DFT results

crystal, space group, case, theory, remark, result
BaIrIn₂, R3m, "(112̄0) surface plane, 9.3 Å film", HSEsol, -, calculated bandgap energy 0.00 eV
TiIrCo₂, P4/mmm, "Hf dopant on a Ti site (HfTi), 1 in 8", LDA, doubtful: it includes the strain energy of another functional's geometry, energy of substitution 0.11 eV
LaRuGe, P4/nmm, "(100) surface plane, 8.6 Å film", r2SCAN+SOC, doubtful: it includes the strain energy of another functional's geometry, γ_surf 1.17 J/m^2
CsKNiCl₅, Imm2, -, HSE06, -, formation energy per atom -1.46 eV atom⁻¹
V2Co2Au, P4/mbm, "neutral Co-on-Au antisite, 30-atom cell", BEEF-vdW, -, mean density of states in a window of roughly ±0.4 eV centred on E_F 1.026 states/eV per atom; spin polarisation in the vicinity of the Fermi level 1.37 %; total spin moment per cell 1.02 Bohr magnetons; highest spin moment of any atom 1.136 Bohr magnetons
Ba8Pt5, Amm2, "neutral Ba vacancy (9-fold site), 26-atom cell", r2SCAN+SOC, -, mean density of states in a window of roughly ±0.4 eV centred on E_F 0.599 states/eV per atom
Ga3Al2P5, Imm2, -, PBEsol, -, formation energy per atom -0.47 eV atom⁻¹
Rh₃Ga, I4/mmm, "(100) surface plane, 7.7 Å film", rMS-RPBEl, doubtful: it includes the strain energy of another functional's geometry, γ_surf 2.22 J/m^2
ZrPtIn, F-43m, "Ni substituting for Pt, 1 in 8", LDA, "doubtful: the average over energy may be far from the value at the Fermi level itself, and can even change the other way", mean density of states in a window of roughly ±0.4 eV centred on E_F 1.183 states/eV per atom
titanium, C2/m, "substitutional Sc (ScTi) (site 1 of 2), 1 in 36", r2SCAN, -, energy of substitution 0.37 eV
strontium tellurate, P2/c, "(010) surface plane, 12.1 Å film", TASK, -, calculated minimum vertical band gap 3.402 eV
MgCd₃Zn₂O₆, Cm, "neutral Cd antisite on the Zn site (CdZn) (site 1 of 2), 24-atom cell", r2SCAN+D4, -, calculated widest DOS gap near the Fermi level E_F 0.711 eV; calculated highest occupied to lowest unoccupied eigenvalue gap 0.711 eV
CrWN₂, R3m, -, HISS, not the ground state, calculated bandgap energy 0.00 eV
LaFe, R3̄m, "(112̄0) surface plane, 7.9 Å film", r2SCAN, -, net magnetic moment μ 0.93 μ_B/atom
Zn5Hg3Se4Te4, Cm, -, r2SCAN, -, atomic volume 28.0 Å3/atom
CuSnBi, F4̄3m, -, HSE06, -, calculated bandgap energy 0.00 eV